r²SCAN gives the (100) surface plane of Ru2SrGe2 (I4/mmm, no. 139) (8.6 Å film) a theoretical E_gap of 0.00 eV. LDA gives Rh2FeS4 (Fd-3m, no. 227) a theoretical E_gap of 0.00 eV.